First-principles data

With PET-OMAD-S (machine-learned potential), we obtain for a neutral Si interstitial in Si3GeSn2 in P3m1 (24-atom cell, from the pure elements) a formation energy E_f of 2.31 eV.

With DFT (r2SCAN), we obtain for a neutral P vacancy defect (v_P) (site 3 of 3) in B₆P₅N in Cm (36-atom cell, from the pure elements) a formation energy E_f of 4.94 eV.

With DFT (PBEsol), we obtain for a neutral O interstitial in Si3C in P3m1 (36-atom cell, Si-rich) (remark: doubtful) a formation energy E_f of -2.95 eV.

Calculations on a neutral Ge vacancy in TiNiGe in Pnma (24-atom cell, from the pure elements) with PET-OMat-S (machine-learned potential) yield a formation energy E_f of 2.98 eV.

With SevenNet-0+D3(BJ) (machine-learned potential), we obtain for a neutral Mg vacancy in wurtzite MgTe in P63mc (36-atom cell, Mg-rich) a formation energy E_f of 2.20 eV.

With PET-OMat-S (machine-learned potential), we obtain for a neutral Si vacancy defect (v_Si) (site 1 of 3) in Ta₂Si₃C₅ in R3m (40-atom cell, from the pure elements) a formation energy E_f of 4.17 eV.

With DFT (LDA), we obtain for a neutral Sn-on-Si antisite (Sn_Si) (next to 4 Sn) in SnGeSi in P3m1 (24-atom cell, from the pure elements) (remark: doubtful: it includes the strain energy of another functional's geometry) a formation energy E_f of 0.08 eV.

Calculations on a neutral O vacancy defect (v_O) (site 1 of 6) in ordered W₀.₅Mo₀.₅O₃ in Pm (32-atom cell, from the pure elements) with rVV10 yield a formation energy E_f of 2.91 eV.

With SevenNet-l3i5 (machine-learned potential), we obtain for a neutral Ag vacancy defect (v_Ag) in ordered Mg₀.₅Cd₀.₅Ag in Fm3̄m (32-atom cell, from the pure elements) a formation energy E_f of 0.48 eV.

Calculations on neutral interstitial C (Cᵢ) in Hf₂Zr₂C₃N in R3̄m (32-atom cell, from the pure elements) with DFT (PBEsol) yield a formation energy E_f of 4.44 eV.

With PET-OMAD-S (machine-learned potential), we obtain for a neutral C vacancy defect (v_C) (next to 2 Hf and 4 Zr) in ordered Hf₀.₅Zr₀.₅C in Pmmn (32-atom cell, from the pure elements) a formation energy E_f of 1.34 eV.

Calculations on a neutral Te vacancy defect (v_Te) (next to 3 Ge and 3 Sb) in a sheet of GeSb₂Te₄ (28-atom cell, from the pure elements) with DFT (PBEsol) yield a formation energy E_f of 1.66 eV.